Simulation summary

Mo4 S5 Se3 (space group P3m1), Sb$_{\mathrm{S}}$ defect (site 1 of 5), 6.67% Sb by rev-vdW-DF2 (remark: doubtful) -> net spin moment of the cell 0.196 μB, largest spin moment on one atom 0.024 μB
potassium copper telluride (KCuTe) (space group P6$_{3}$/mmc), neutral He$_{\mathrm{i}}$ defect, 24-atom cell by HSE03 -> calculated widest gap near the Fermi level 1.532 eV, calculated gap between filled and empty levels 1.532 eV
AuGa (space group Pnma), Al substituting for Ga, 1 in 16 by r²SCAN+rVV10 -> density of states within about 0.4 eV of the Fermi level 0.254 states/eV per atom
Ge1 Si6 Sn1 (space group Amm2) by SOGGA -> calculated gap between filled and empty levels 0.000 eV
As1 S1 U1 (space group P4/nmm), neutral As$_{\mathrm{i}}$ defect, 24-atom cell by HSE06 -> net spin moment of the cell 16.79 μB, largest spin moment on one atom 2.239 μB
YPt$_{5}$Pd$_{2}$ intermetallic (space group Pbam), Ni$_{\mathrm{Pd}}$ defect, 1 in 8 by r2SCAN -> density of states within about 0.4 eV of the Fermi level 0.912 states/eV per atom, spin polarisation near the Fermi level -7.67 %, net spin moment of the cell 2.252 μB, largest spin moment on one atom 1.098 μB
ZrTi4S10 (space group P-3m1), neutral S-on-Ti antisite (site 2 of 2), 45-atom cell, from the pure elements by rVV10 -> formation energy 5.07 eV
ordered In0.5Ga0.5AlS3 (space group C2/c), neutral sulfur monovacancy (next to 1 Al, 1 Ga and 1 In), 40 atoms per supercell by r2SCAN -> mean outward shift of the defect site's first shell of neighbours 0.165 Å, largest shift of a host atom 1.228 Å